Calculated properties

Compound, Space group, System, Functional, Remark, Result
amorphous Ga-Zn-O with Ga:Zn = 1:2, -, "O atom (of a hydroxyl; neighbours Zn at 1.93 Å (which has 4 O), Zn at 2.01 Å (4 O); H at 0.970 Å; 0.97 Å from the defect) at interstitial H (charge +1; as a hydroxyl; nearest metals Zn at 2.5 Å, Zn at 2.7 Å, Zn at 2.8 Å, Ga at 2.8 Å and Ga at 3.1 Å), broadened by 1 eV, energy scale aligned to the experimental peak of ZnO", LAK with a full core hole on r2SCAN geometries, such values missed their lab check; a learned potential made the glass; includes a lasting rearrangement of the glass, oxygen K-edge photoabsorption onset (defined by σ reaching 0.25 Mb) 533.34 eV; spectral centroid Ec of the oxygen K-edge absorption in the range 528 to 548 eV 539.33 eV; O K-edge NEXAFS peak position (1st of 2) 537.5 eV; energy of the 2nd of 2 peaks in the O K-edge XANES 544.5 eV
F loss from SiH3F* to give SiH3* and F* on the Si-terminated (210) facet of HfSi (axis convention b < c < a), -, -, rev-vdW-DF2, -, "length of the breaking F-Si bond in the transition state 2.22 Å; rigid-slab imaginary frequency at the first-order saddle point, given as a positive number 221 cm^-1; net Bader charge of the adsorbate at the transition state -1.00 e; zero-point energy correction to the forward activation energy -0.07 eV"
elemental silicon, No. 227, "Se dopant on the Si lattice site at the Shockley partial with 30° between its line and Burgers vector, Burgers vector 1/6⟨112⟩, line along ⟨110⟩, glide plane (111), core structure: glide set, with its core atoms paired along the line, one defect per 15.4 Å of line", r2SCAN meta-GGA, -, "shortest interatomic distance from Se in the bulk crystal (charge state +1) 2.54 Å; Lowdin charge of Se, bulk defect in charge state +1 0.04 e; local magnetic moment of Se in the bulk host, charge state +1 (Hirshfeld partitioning) 0.05 μB"
am-SiO2 with 4.1 F per nm² of surface, -, "ligand transfer F* + HCOOH → HCOO* + HF, which hands HCOO to a top Si atom (originally bonded to 3 O and 1 F), A = 1.45 nm² per surface cell", HSE06-D3(BJ)//r2SCAN+rVV10, "r2SCAN+rVV10 missed its lab check on barriers; one patch of a glass that a learned potential made; the surface is metastable, as it has a lower form", "intrinsic activation energy (relative to the adsorbed reactant) 1.09 eV; saddle-point energy relative to the separated reactants 0.57 eV; Ea,rev (from the adsorbed products) 0.51 eV; Ea,overall (largest rise from any state to a later one, incl. desorption) 1.09 eV"
SiH2CH3 adsorbed on Si-terminated tetragonal MoSi2(112) precovered with 16.9 Si per nm², -, 1.24 nm² cell, rev-vdW-DF2, the surface itself rearranges; the layer rearranges into a lower form than its reference, adsorbate net charge from Bader charge analysis 0.13 e; change in surface work function after adsorption -0.15 eV; largest harmonic frequency of the adsorbed species 3016 cm^-1
wurtzite GaN with Zn on 16.7% of the cation sites and Si on 16.7% of the cation sites, -, "(0001) film at -2% biaxial strain, one quasi-random Ga32Zn8Si8N48 cell, uniform polarization reversal through the layered hexagonal structure", r2SCAN+rVV10, -, volume per cation site at the transition state 22.08 Å³; transition-state c/a ratio 1.736; calculated band gap (at the transition state) 1.82 eV
clean β-Si3N4(0001) surface, -, "surface Si atom (bonded to 3 N, and to N of the adsorbate; 0.2 Å below the adsorbate-free surface's top heavy atom; one of 3 alike) beside intact adsorbed Hf(NEtMe)4, adsorption density 0.67 nm⁻²", HSE06 ΔSCF on r2SCAN+rVV10 geometries, "its lab check passed, but had no case like this; the surface is metastable, as it has a lower form; partly dissociated, with a bond stretched by over 18%", "Si 2p3/2 BE (vs. E_vac of the adsorbate-free surface, one-point calibration to experiment) 107.11 eV; Si 2p3/2 core-level shift with respect to the substrate line 0.30 eV"
reaction Ni(CH2CHCH2)(Cp)* + H* → Ni(CH2CHCH2)* + CpH* on Ni/Si-terminated NiSi(111) precovered with 2.6 H per nm², -, lateral cell area: 1.16 nm², harmonic transition-state theory on optB88-vdW//rev-vdW-DF2, "the same calculation in rev-vdW-DF2 missed its lab check on clean surfaces' barriers; the layer rearranges into a higher form than its reference, and a lower one may exist; DFT didn't follow the whole path; may be too fast, as any rise to the separated fragments isn't counted", "log10 of the forward rate constant in s⁻¹ at 200 °C, per site at unit coverages 3.8; log10 of the forward rate constant in s⁻¹ at 300 °C, per site at unit coverages 5.4; log10 of the forward rate constant in s⁻¹ at 400 °C, per site at unit coverages 6.6"